In experiments on undoped SiC (2H, P63mc), the band gap is 3.3 eV (298 K, indirect, approximate). When neutral C on the Si site in 2H-silicon carbide (P6_3mc) (36-atom cell) is calculated with HSE06@PBE, the calculated widest band gap in the vicinity of the Fermi level is 3.180 eV and the calculated energy separation between the highest filled and lowest empty states is 3.180 eV.
When a (010)-oriented surface of MgZn3O4 (Cm) (8.1 Å film) is calculated with DFT-PBEsol, the average nearest-neighbor distance is 1.921 Å, the slab thickness d between the centres of the outermost atoms is 6.543 Å and the shortest nearest-neighbor distance is 1.860 Å.
Experiment gives SnO (P4/nmm) a formation enthalpy of -285.8 kJ/mol (romarchite). When α-stannous oxide is calculated with r2SCAN+D3(BJ), the formation energy from the elements is -1.43 eV/atom.
When a (110)-oriented surface of RhPt (P4/mmm) (3.8 Å film) is calculated with DFT (LDA), the density of states N(E) averaged over approximately EF ± 0.2 eV is 1.801 states/eV per atom.
We ran AM05 on Nb substituting for W in WReO6 (P4/mmm) (1 in 4) (remark: doubtful: it includes the strain energy of another functional's geometry) and found that its energy of substitution is -0.74 eV.
When CoNiSi2 (Pmc21) is calculated with DFT-PBEsol, the a-axis length is 3.117 Å, the cell length b is 5.741 Å, the unit cell dimension c is 5.182 Å, the density is 6.225 g/cm3, the average nearest-neighbor distance is 2.255 Å and the shortest nearest-neighbor distance is 2.240 Å.
When Si substituting for Al (site 1 of 2) in Ta3Mo3Al2C4 (P3m1) (16.7% Si) is calculated with DFT-PBE, the density of states N(E) averaged over approximately EF ± 0.4 eV is 0.473 states/eV per atom.
We ran DFT-PBE on a neutral In monovacancy (site 1 of 2) in InAl2N3 (P3m1) (36-atom cell) (remark: doubtful: the moment doesn't fit the electron count, so bands are partly filled on this k-mesh) and found that its cell spin magnetic moment is 2.598 μ_B and its largest single-site spin moment (m_max) is 0.914 μ_B.
We ran SCAN on ScIn2Y3Al6N12 (P31m) (remark: doubtful: it includes the strain energy of another functional's geometry) and found that its enthalpy of mixing ΔH_mix from the P3m1 end members InYAl2N4 and ScYAl2N4 is 1.636 meV/atom.
We ran DFT (r2SCAN) on a (11-20)-oriented surface of MgGeN2 (magnesium germanium nitride) (R3m) (4.8 Å film) and found that its surface energy is 1.50 J m⁻².
We ran DFT-PBE on a Sb-for-Si substitution (next to 3 Co and 6 Ti) in Ti3Co3GeSi2 (P-6) (1 in 6) and found that its density of states N(E) averaged over approximately EF ± 0.4 eV is 0.768 states/eV per atom.
When the (010) surface of PdNiSi2 (Pmn21) (21.5 Å film) is calculated with PET-OMAD-S (machine-learned potential), the surface energy is 1.77 J m⁻².
When a (0001)-oriented surface of Fe2S3 (iron sesquisulfide) (R-3c) (11.7 Å film) is calculated with DFT (r2SCAN) (remark: doubtful: it includes the strain energy of another functional's geometry), the surface energy is 1.33 J m⁻².
When O substituting for N (next to 6 Ti) in Hf2Ti3N5 (I4/mmm) (20% O) is calculated with revTPSS, the density of states N(E) averaged over approximately EF ± 0.4 eV is 0.424 states/eV per atom.
We ran LAK on TiWAl4 (I-4m2) and found that its density of states N(E) averaged over approximately EF ± 0.4 eV is 0.527 states/eV per atom.
We ran optB88-vdW on rock-salt niobium(IV) carbide and found that its density of states N(E) averaged over approximately EF ± 0.2 eV is 0.371 states/eV per atom and its ⟨vF⟩ is 7.973 10⁵ m/s.
When a N-for-S substitution (site 3 of 5) in Cd4HgS5 (Cm) (1 in 15) is calculated with DFT-PBE, the energy of substitution is 3.73 eV.
When a (111)-oriented surface of CeAl3 (cerium trialuminide) (Pm-3m) (9.9 Å film) is calculated with DFT (r2SCAN), the electron work function is 3.41 eV.
We ran HSE06@PBE on a (11-20) film of ZnSiCS (about 8 Å thick (on the ordered crystal's own axes), with Te for the outermost S) and found that its electron affinity (EA) is 3.54 eV.
When CrPt3Se8 (P2/m) is calculated with rev-vdW-DF2, the formation energy from the elements is -0.38 eV/atom.
When Na2TaNbO6 (R3) is calculated with MACE-MPA-0+D3(BJ) (machine-learned potential), the G_VRH is 64.59 GPa, the modulus of elasticity (Hill average) is 165.4 GPa, the C11 is 232.3 GPa, the C12 is 81.93 GPa, the C13 is 76.88 GPa and the C33 is 198.9 GPa.
We ran DFT-PBE on CaZn2Si2 (Imm2) and found that its formation energy from the elements is -0.22 eV/atom.
We ran r2SCAN+D3(BJ) on AlGaCO (Pm) (remark: doubtful: it includes the strain energy of another functional's geometry) and found that its formation energy from the elements is -0.96 eV/atom.
As measured, LiBi (P4/mmm) has a = 4.75 Å (L1_0, face-centred tetragonal cell) and a density of 7.43 g/cm³ (tetragonal, X-ray). When LiBi (P4/mmm) is calculated with DFT (r2SCAN), the a-axis length is 3.344 Å, the unit cell dimension c is 4.228 Å, the density is 7.583 g/cm3, the average nearest-neighbor distance is 3.172 Å and the shortest nearest-neighbor distance is 3.172 Å.
When Ge4SSe3 (Pm) is calculated with DFT (LDA), the electron band mass is 0.18 m_e.
In the lab, ZrO2 (baddeleyite, P21/c) shows a formation enthalpy of -258.2 kcal/mol. When tetragonal zirconium oxide is calculated with DFT-PBEsol, the formation energy from the elements is -3.53 eV/atom.
When Sc3In3Y2N8 (Pm) is calculated with PET-OMat-S (machine-learned potential), the compression modulus is 163 GPa.
We ran DFT-PBEsol on the (001) surface of epsilon-FeSi (P213) (13.3 Å film) (remark: doubtful) and found that its electron work function is 4.67 eV.
When a (100)-oriented surface of LaSH (P4/nmm) (12.2 Å film) is calculated with revPBE+D3(BJ), the ionization potential is 3.62 eV.
We ran hybrid DFT (HSE06) on an atomically thin sheet of GeSb2Se2Te2 (R3m) (2 layers) and found that its calculated band gap Eg is 0.31 eV.
In the lab, Co (Fm-3m) shows a = 3.544 Å (β, fcc, 298 K) and a density of 8.7 g/cm³ (β, fcc (A1), 291 K). We ran DFT-PBE on Co (Fm-3m) and found that its a-axis length is 3.526 Å, its density is 8.929 g/cm3, its average nearest-neighbor distance is 2.493 Å and its shortest nearest-neighbor distance is 2.493 Å.
When Pb5Se3Te2 (C2/m) is calculated with rSCAN, the calculated band gap Eg is 0.68 eV.